Computed values

| Crystal | Space group | Case | Method | Remark | Total magnetic moment per cell [Bohr magnetons] | max. atomic spin moment m_s [Bohr magnetons] |
|---|---|---|---|---|---|---|
| orthorhombic MgVO₃ | Cmcm | bismuth replacing vanadium (Bi(V)), 1 out of 8 | r2SCAN | - | 6 | 0.809 |
| tetragonal RbNiC₂N₂Cl | I4/mmm | neutral carbon antisite on the chlorine site (C(Cl)), calculated in a cell of 28 atoms | r2SCAN+rVV10 | - | 3 | 1.633 |
| trigonal InGa₅S₆ | P3m1 | tin replacing indium (Sn(In)), 1 out of 4 | MS-B86bl | doubtful | 0.329 | 0.067 |
| Sc2BiSbTe6 | P1 | As substituting for Te (site 4 of 6), 1 in 18 | r2SCAN+D3(BJ) | - | 1 | 0.407 |
| orthorhombic Pb₃O₄ | Pbam | cobalt replacing lead (Co(Pb)) (site 1 of 2), 1 out of 12 | PBEsol | - | 0.996 | 0.672 |
| rhodochrosite (MnCO₃) | R3̄c | neutral vacancy on the manganese sublattice (V(Mn)), calculated in a cell of 40 atoms | WC | - | 3 | 4.570 |
| C40 CrSi₂ | P6₂22 | neutral vacancy on the silicon sublattice (V(Si)), calculated in a cell of 27 atoms | PBEsol | doubtful: the moment doesn't fit the electron count, so bands are partly filled on this k-mesh | 1.544 | 0.486 |
| orthorhombic HfGeSi₂O₈ | Immm | neutral vacancy on the silicon sublattice (V(Si)), calculated in a cell of 48 atoms | r2SCAN | doubtful: the moment doesn't fit the electron count, so bands are partly filled on this k-mesh | 2.913 | 0.642 |
| MgV4O10 | P-1 | neutral V vacancy (4-fold site), 30-atom cell | EV93 | - | 0.976 | 0.577 |
| CaY2ZrO6 | R3 | Ti substituting for Y (site 2 of 2), 1 in 8 | r2SCAN+D3(BJ) | - | 1 | 0.676 |
| MgZn2O3 | P21/m | Li substituting for Mg, 1 in 4 | r2SCAN | - | 0.983 | 0.096 |
| monoclinic Al₃B₅N₅P₃ | Cm | neutral boron self-interstitial (Bᵢ), calculated in a cell of 32 atoms | vdW-DF-cx | doubtful | 0.188 | 0.041 |